K2InLiTeSe in I212121
functional: GGA-PBEsol
V/N: 30.8 Å^3/atom